Calculated properties

We ran DFT (r2SCAN) on the C–Al complex (C(N)–Al(Si)) in β-silicon nitride [P6_3/m] (charge 0, on the N site with 3 Si at 1.73 Å) and found that its N Bader charge (one atom, 2.1 Å from the defect center) is -2.31 e, its N Bader charge (one atom, 2.2 Å from the defect center) is -1.90 e, its N Bader charge (one atom, 2.3 Å from the defect center) is -2.32 e, its mean Bader charge on 2 Si atoms at 2.4 Å from the defect centre is 3.00 e, its N Bader charge (one atom, 2.5 Å from the defect center) is -2.32 e and its Si Bader charge (one atom, 2.7 Å from the defect center) is 3.05 e.